* monoclinic HfO2 in P21/c, Tc on Hf's site, net spin 2 μB at charge -1 and 1 μB at charge -2: HISS (remark: the host also self-traps holes; such values missed their lab check) vertical emission energy if radiative (hole capture at charge -2) 4.59 eV, vertical photoionization energy (hole release from charge -1) 6.45 eV
* β-trisilicon tetranitride in P6₃/m, vacancy–vacancy defect pair (V_Si–V_N), on the N site with 3 Si neighbours at a mean 1.73 Å, net spin 0 μB at charge -1 and 1 μB at charge -2, in a metastable form at charge -1: hybrid DFT (HSE06) (remark: a lower electronic state was found; one charge is never the lowest (negative U); such energies were too low in their lab check) vertical emission energy if radiative (electron capture at charge -1) 4.60 eV, vertical photoionization energy (electron release from charge -2) 5.46 eV, vertical emission energy if radiative (hole capture at charge -2) 0.31 eV, vertical photoionization energy (hole release from charge -1) 1.17 eV